Crystal & Symmetry & Theory & Plasma frequency [eV] & Rms Fermi velocity [×10⁵ m/s] & Resistivity times mean free path [×10⁻¹⁶ Ω m²] & Lowest plasma frequency [eV] & Highest plasma frequency [eV] & Resistivity times mean free path along best axis [×10⁻¹⁶ Ω m²] \\
\hline
tetragonal Rh₂CrAl & P4/mmm, #123 & DFT (r2SCAN) & 3.19 & 3.28 & 16.4 & 3.08 & 3.42 & 14.9 \\